First-principles data

| Compound | Symmetry | Functional | Remark | E_f [eV atom⁻¹] |
|---|---|---|---|---|
| Gd₃Rb₂TlS₆ | C2/m, No. 12 | r2SCAN | - | -2.00 |
| Ba₄MgTe₅ | I4/mmm, No. 139 | rSCAN | doubtful: it includes the strain energy of another functional's geometry | -1.77 |
| ordered Cs₀.₅Rb₀.₅LiTe | P4mm, No. 99 | r2SCAN | - | -1.26 |
| BaCdSn | P6₃/mmc, No. 194 | PET-OMAD-S (machine-learned potential) | - | -0.56 |
| Mo₂IrNi | Cmmm, No. 65 | r2SCAN | - | -0.11 |
| TiNbWRu | Pmmm | TM | - | -0.28 |
| MoZr₂N | Immm, No. 71 | r2SCAN | - | -0.72 |
| ordered Cd₀.₅Hg₀.₅Se₀.₅Te₀.₅ | R3m, No. 160 | r2SCAN | doubtful: it includes the strain energy of another functional's geometry | -0.43 |